{"compound": "polar orthorhombic ZrO2 (space group Pca2_1) with 6.25% of the cations replaced by Ca and 6.25% by Mo", "system": "relaxed lattice parameters and positions (zero stress), one Zr28Ca2Mo2O64 SQS, no configurational averaging", "method": "r2SCAN+rVV10", "effective coordination number of Ca": 6.7, "mean bond length of Ca [Å]": 2.301, "effective coordination number of Zr": 6.6, "mean bond length of Zr [Å]": 2.141, "effective coordination number of Mo": 5.9, "mean bond length of Mo [Å]": 1.953}
{"compound": "(001) SrTiO3/CaTiO3 perovskite SL", "system": "3 and 1 cation planes in turn, stress-free, space group Pmc21", "method": "r2SCAN+rVV10", "remark": "not checked against measurements", "effective coordination number of Ca": 8.6, "largest displacement of Ca from its ideal site [Å]": 0.26, "mean bond length of Ti [Å]": 1.947, "shortest bond of Ti [Å]": 1.869, "effective coordination number of Ti": 5.8, "largest displacement of Ti from its ideal site [Å]": 0.14}
{"compound": "(110) SrTiO3/CaTiO3 perovskite SL", "system": "P-1 symmetry, alternating blocks of 2 and 2 cation planes, mechanically free", "method": "r2SCAN+rVV10", "remark": "not checked against measurements", "effective coordination number of Ca": 8.4, "largest displacement of Ca from its ideal site [Å]": 0.20, "mean bond length of Ti [Å]": 1.951, "shortest bond of Ti [Å]": 1.880, "effective coordination number of Ti": 5.9, "largest displacement of Ti from its ideal site [Å]": 0.08}
{"compound": "t-Hf0.75Zr0.25O2:Ca (P42/nmc) with 3.12% Ca on the cation sublattice and 1.56% charge-compensating V_O on the O sublattice", "system": "relaxed lattice parameters and positions (zero stress), one Hf23Zr8CaO63 SQS, no configurational averaging", "method": "r2SCAN+rVV10", "effective coordination number of Ca": 6.6, "mean bond length of Ca [Å]": 2.319, "effective coordination number of Hf": 6.6, "mean bond length of Hf [Å]": 2.136, "effective coordination number of Zr": 6.6, "mean bond length of Zr [Å]": 2.151}